First-principles data

| formula | symmetry | system | theory | remark | result |
|---|---|---|---|---|---|
| In3AlN4 | R3m | - | DFT-PBEsol | - | bulk modulus 147 GPa |
| tetragonal Al2BaHfO6 | P4/mmm | at 20 GPa | DFT-PBEsol | doubtful | hole mass (harmonic mean over directions) 1.926 m_e |
| SrMg2PAs | P4mm | - | TPSS | - | calculated smallest direct gap 1.838 eV |
| tetragonal Al2CoRh | P4/mmm | at the lattice parameters of CoNiAl2 | AM05 | - | density of states within about 0.2 eV of the Fermi level 0.380 states/eV per atom; mean Fermi velocity 3.352 10⁵ m/s; spin polarisation near the Fermi level 10.12 %; largest spin moment on one atom 0.174 μB |
| trigonal As2Be2Ca | P-3m1 | under uniaxial strain of -1% in the [0001] direction | HSE06@PBE | - | calculated band gap 1.3 eV |
| Ba3ZrTi2O9 | P-3m1 | +1.5% shear strain between [0001] and [1-100] | DFT-PBEsol | doubtful | hole mass (harmonic mean over directions) 1.174 m_e |
| Pb4C3Ge | Pmm2 | - | rev-vdW-DF2 | - | density 8.809 g/cm³; mean distance to the nearest neighbour 2.296 Å; lattice constant a 2.841 Å; lattice constant b 3.502 Å; lattice constant c 17.76 Å; mean distance from the Pb site to its first shell of neighbours 2.647 Å |
| Cl2NbS2 | - | free-standing 2D crystal | HSE06@PBE | - | electron affinity 3.4 eV |
| monoclinic Mo2NbTi | C2/m | - | DFT-PBE | - | lattice constant a 5.632 Å; lattice constant b 8.830 Å; lattice constant c 2.827 Å; density 8.421 g/cm³; mean distance to the nearest neighbour 2.724 Å; β of the conventional cell 111.1 ° |
| GeIn2Te4 | - | free-standing 2D crystal | PBEsol+SOC | - | density of states within about 0.2 eV of the Fermi level 0.227 states/eV per atom |
| EuAg4Cd8 | I4/mmm | - | PBE+U | - | lattice constant a 10.06 Å; lattice constant c 5.700 Å |
| monoclinic HfNbO6V | Cm | at the lattice parameters of VTiNbO6 | DFT-PBE | - | net magnetic moment 0.2 μB/atom |